{"formula": "(101)-oriented alpha-cristobalite SiO2 with a silanol number of 4.9 OH/nm2 (all single silanols)", "case": "reaction O-InEt2* + H2O → O-InEt(OH)* + C2H6 (co-reactant's ligand exchange; following O-H* + InEt3 → O-InEt2* + C2H6; the grafted In is bonded to one O and one OH of the surface), lateral cell size 1.63 nm²", "xc": "rev-vdW-DF2//r²SCAN+rVV10", "remark": "not checked against measurements; includes a rearrangement of the surface", "adsorption energy before reaction (negative if bound) [eV]": -0.67}
{"formula": "hydroxylated cubic bixbyite In2O3(111) with 3.4 bridging OH groups per nm²", "case": "reaction O-H* + WF6 → O-WF5* + HF (first ligand exchange), lateral cell area of 1.78 nm²", "xc": "RPBE//r²SCAN+rVV10", "remark": "not checked against measurements; other bonds change too", "adsorption energy before reaction (negative if bound) [eV]": -0.27, "reaction energy (from the separated reactants to the separated products) [eV]": -0.25, "reaction energy (from the separated reactants to the adsorbed products, before desorption) [eV]": -0.79, "desorption energy of the gaseous product [eV]": 0.54}
{"formula": "clean a-HfO2", "case": "etch step NF3(g) → 2 F (each on 1 Hf) + NF (on 1 O), with the surface's Hf-O parted (NF3 breaking its N-F bond), A = 1.19 nm² per surface cell", "xc": "RPBE//r²SCAN+rVV10", "remark": "not checked against measurements; one patch of a glass that a learned potential made", "adsorption energy before reaction (negative if bound) [eV]": 0.15, "reaction energy (from the separated reactants to the product) [eV]": -4.00}
{"formula": "bare tetragonal SrTiO3(001), TiO2-ended", "case": "etch step CCl4(g) → CCl3 (on 2 Ti) + Cl (on 1 Ti), where the CCl3 is held only through its Cl, with no bond from its C to the surface (CCl4 breaking its C-Cl bond), 1.21 nm² cell", "xc": "HSE06-D3(BJ)//r²SCAN+rVV10", "remark": "not checked against measurements", "adsorption energy before reaction (negative if bound) [eV]": -0.82, "energy of the same dissociation (from the separated reactants to its lowest product found, which may be bonded otherwise than in the equation) [eV]": -2.99}
{"formula": "NH2/NH-terminated β-Si3N4(0001) (6.0 and 6.0 nm⁻², respectively)", "case": "reaction N-SiH(NH2)2* + NH3 → N-Si(NH2)3* + H2 (co-reactant's ligand exchange; following N-H* + SiH2Cl2 → N-SiH2Cl* + HCl and then N-SiH2Cl* + NH3 → N-SiH2(NH2)* + HCl and then N-SiH2(NH2)* + NH3 → N-SiH(NH2)2* + H2; the grafted Si is bonded to one NH of the surface), lateral cell size 1.50 nm²", "xc": "rev-vdW-DF2//r²SCAN+rVV10", "remark": "not checked against measurements", "adsorption energy before reaction (negative if bound) [eV]": -0.34, "reaction energy (from the separated reactants to the separated products) [eV]": -0.47, "reaction energy (from the separated reactants to the separated products, at the best site found) [eV]": -0.50, "reaction energy (from the separated reactants to the adsorbed products, before desorption) [eV]": -0.55, "desorption energy of the gaseous product [eV]": 0.08}
{"formula": "hydroxylated α-Al2O3(0001) surface with 15.3 nm⁻² of bridging OH", "case": "reaction O-H* + SiH3Me → O-SiH2Me* + H2 (first ligand exchange), lateral cell size 1.37 nm²", "xc": "rev-vdW-DF2//r²SCAN+rVV10", "remark": "not checked against measurements", "adsorption energy before reaction (negative if bound) [eV]": -0.35, "reaction energy (from the separated reactants to the separated products) [eV]": -0.74, "reaction energy (from the separated reactants to the separated products, at the best site found) [eV]": -1.02, "reaction energy (from the separated reactants to the adsorbed products, before desorption) [eV]": -0.84, "desorption energy of the gaseous product [eV]": 0.10}
{"formula": "unpassivated Ta(110) surface", "case": "reaction Ni(CO)4 → Ni(CO)3* + CO* (dissociative adsorption), lateral cell area of 1.23 nm²", "xc": "RPBE//r²SCAN+rVV10", "remark": "not checked against measurements", "adsorption energy before reaction (negative if bound) [eV]": -4.08, "reaction energy (from the separated reactants to the product) [eV]": -3.94, "reaction energy (from the separated reactants to the product, at the best site found) [eV]": -5.05}
{"formula": "BaF2(111) surface", "case": "ligand transfer F* + Hacac → acac* + HF, which hands acac to a top Ba atom (originally bonded to 7 F), A = 1.48 nm² per surface cell", "xc": "r²SCAN+rVV10", "remark": "not checked against measurements", "adsorption energy before reaction (negative if bound) [eV]": -0.85, "reaction energy (from the separated reactants to the separated products) [eV]": 0.26, "reaction energy (from the separated reactants to the adsorbed products, before desorption) [eV]": -0.54, "desorption energy of the gaseous product [eV]": 0.80}
{"formula": "fluorinated β-Ga2O3(010), with 11.6 F per nm²", "case": "ligand transfer F* + AlCl(CH3)2 → Cl* + AlF(CH3)2, which hands Cl to a top Ga atom (originally bonded to 3 F and 2 O), 1.37 nm² cell", "xc": "RPBE//r²SCAN+rVV10", "remark": "not checked against measurements; the surface is metastable, as it has a lower form", "adsorption energy before reaction (negative if bound) [eV]": -0.75, "reaction energy (from the separated reactants to the adsorbed products, before desorption) [eV]": -0.77}
{"formula": "(2×1)-reconstructed Ge(100) surface with each dimer atom capped by a single H", "case": "etch step (*Ge)2(*GeH)Ge(OH) + HF(g) → (*Ge)2GeF(OH) + *GeH2 (HF breaking the Ge-Ge dimer bond), 1.28 nm² slab model", "xc": "HSE06-D3(BJ)//r²SCAN+rVV10", "remark": "not checked against measurements", "adsorption energy before reaction (negative if bound) [eV]": -0.60, "reaction energy (from the separated reactants to the product) [eV]": -0.50}
{"formula": "mono-Cl-terminated Si(100)-(2×1) (one Cl bonded to each dimer atom)", "case": "etch step (*Si)2(*SiCl)SnCl + Cl(g) → (*Si)2SnCl2 + *SiCl• (Cl• breaking the Sn-Si dimer bond, from the Sn side; Sn in place of the reacting Si atom), A = 1.18 nm² per surface cell", "xc": "RPBE//r²SCAN+rVV10", "remark": "not checked against measurements; without the halogen atom's spin-orbit coupling", "adsorption energy before reaction (negative if bound) [eV]": -0.17}
{"formula": "bare MgO(100) surface", "case": "ligand transfer O* + TiF4 → O-TiF3* + F*, which hands F to a top Mg atom (originally bonded to 5 O), A = 1.41 nm² per surface cell", "xc": "ωB97M-V//r²SCAN+rVV10", "remark": "not checked against measurements", "adsorption energy before reaction (negative if bound) [eV]": -2.37, "reaction energy (from the separated reactants to the product) [eV]": -0.02}
{"formula": "unpassivated Au(111) surface", "case": "reaction NH3 → NH2* + H* (dissociative adsorption), lateral cell area of 1.16 nm²", "xc": "RPBE//r²SCAN+rVV10", "remark": "not checked against measurements", "adsorption energy before reaction (negative if bound) [eV]": -0.08, "reaction energy (from the separated reactants to the product) [eV]": 1.89, "reaction energy (from the separated reactants to the product, at the best site found) [eV]": 1.68}
{"formula": "α-AlF3(01-12) at its fivefold site", "case": "ligand transfer F* + SiCl(CH3)3 → Cl* + SiF(CH3)3, which hands Cl to a top Al atom (originally bonded to 5 F), 1.92 nm² cell", "xc": "RPBE//r²SCAN+rVV10", "remark": "not checked against measurements", "adsorption energy before reaction (negative if bound) [eV]": -0.04, "reaction energy (from the separated reactants to the adsorbed products, before desorption) [eV]": 0.23}
{"formula": "unpassivated Al(111) surface", "case": "reaction CCTBA → CO* + C11H10Co2O5* (dissociative adsorption), lateral cell area of 1.10 nm²", "xc": "rev-vdW-DF2//r²SCAN+rVV10", "remark": "not checked against measurements; a more strongly bound state lies off this path", "adsorption energy before reaction (negative if bound) [eV]": -0.55}
{"formula": "surface-fluorinated wurtzite ZnO(10-10), θ(F) = 11.9 nm⁻²", "case": "ligand transfer F* + BCl3 → Cl* + BFCl2, which hands Cl to a top Zn atom (originally bonded to 4 F and 1 O; already with 1 Cl in place of as many F), A = 1.34 nm² per surface cell", "xc": "r²SCAN+rVV10", "remark": "not checked against measurements; the surface is metastable, as it has a lower form", "adsorption energy before reaction (negative if bound) [eV]": -0.69, "reaction energy (from the separated reactants to the separated products) [eV]": -1.04, "reaction energy (from the separated reactants to the adsorbed products, before desorption) [eV]": -1.50, "desorption energy of the gaseous product [eV]": 0.46}
{"formula": "bare InAs(110) surface", "case": "reaction H2O → OH* + H* (dissociative adsorption), lateral cell area of 1.57 nm²", "xc": "rev-vdW-DF2//r²SCAN+rVV10", "remark": "not checked against measurements", "adsorption energy before reaction (negative if bound) [eV]": -0.72, "reaction energy (from the separated reactants to the product) [eV]": 0.30, "reaction energy (from the separated reactants to the product, at the best site found) [eV]": -0.01}
{"formula": "β-ZrF4(100) bearing one additional ZrF4 unit", "case": "ligand transfer F* + SiCl4 → Cl* + SiFCl3, which hands Cl to the added Zr atom (originally bonded to 6 F; already with 2 Cl in place of as many F), A = 1.54 nm² per surface cell", "xc": "ωB97M-V//r²SCAN+rVV10", "remark": "not checked against measurements", "adsorption energy before reaction (negative if bound) [eV]": -0.64, "reaction energy (from the separated reactants to the adsorbed products, before desorption) [eV]": -0.14, "reaction energy (from the separated reactants to the separated products, in the surface's lowest form found) [eV]": -0.23}
{"formula": "bare anatase TiO2(101)", "case": "reaction AlMe3 → AlMe2* + Me* (dissociative adsorption), lateral cell size 1.16 nm²", "xc": "r²SCAN+rVV10", "remark": "not checked against measurements", "adsorption energy before reaction (negative if bound) [eV]": -1.67, "reaction energy (from the separated reactants to the product) [eV]": -1.87, "reaction energy (from the separated reactants to the product, at the best site found) [eV]": -2.02}
{"formula": "clean AlN(0001) (2×2) Al-adatom surface", "case": "reaction NH2N(CH3)2(g) → NH2* + N(CH3)2* (dissociative adsorption; NH2 goes to the Al rest atom and N(CH3)2 to the Al adatom) at an adatom and the nearest rest atom (bare Al and bare Al), lateral cell size 1.00 nm²", "xc": "r²SCAN+rVV10", "remark": "not checked against measurements", "adsorption energy before reaction (negative if bound) [eV]": -1.82, "reaction energy (from the separated reactants to the product) [eV]": -4.69}
{"formula": "LiF(100) surface", "case": "ligand transfer F* + MoO2Cl2 → Cl* + MoO2FCl, which hands Cl to a top Li atom (originally bonded to 5 F), A = 1.18 nm² per surface cell", "xc": "RPBE//r²SCAN+rVV10", "remark": "not checked against measurements", "adsorption energy before reaction (negative if bound) [eV]": 0.27, "reaction energy (from the separated reactants to the separated products) [eV]": 0.48}
{"formula": "a-Si2N2O slab carrying 1.7 NH2, 3.4 OH and 3.4 NH per nm² of surface", "case": "etch step (*NH)2(*O)Si(OH) + HF(g) → (*NH)2(*O)SiF + H2O(g) (HF replacing OH), fourfold-coordinated Si, initially 1.62/1.66 Å from its O neighbors and 1.70/1.73 Å from its N neighbors, 1.62 Å bond dissociates, 1.18 nm² simulation cell", "xc": "rev-vdW-DF2//r²SCAN+rVV10", "remark": "not checked against measurements; one patch of a glass that a learned potential made; one site of one small amorphous model; the surface is metastable, as it has a lower form", "adsorption energy before reaction (negative if bound) [eV]": -0.82}
{"formula": "h-La2O3(0001), bare", "case": "etch step SF4(g) → F (on 3 La) + SF3 (on 2 La and 1 O), with the surface's La-O formed (SF4 breaking its S-F bond), 1.20 nm² slab model", "xc": "rev-vdW-DF2//r²SCAN+rVV10", "remark": "not checked against measurements; the adsorbed state is a chemically bound adduct; the path starts from an adduct", "adsorption energy before reaction (negative if bound) [eV]": -1.35}